First-principles data

Task: estimate the DFT-r2SCAN result for a Ca-for-Hf substitution neighboring the O vacancy in m-hafnium(IV) oxide (defect charge -2, O site with CN = 3, host d(O–Hf) = 2.04–2.14 Å) (remark: such values missed their lab check, which had only other elements; the frozen core may make Hf's shifts 10 to 20% too large).
Answer: initial-state Hf 4f core-level shift ΔEB with respect to the perfect crystal for the atom at 2.6 Å from the defect centre -0.88 eV, initial-state Hf 4f core-level shift ΔEB with respect to the perfect crystal for the atom at 2.8 Å from the defect centre -0.60 eV and initial-state Hf 4f core-level shift ΔEB with respect to the perfect crystal for the atom at 3.8 Å from the defect centre -0.42 eV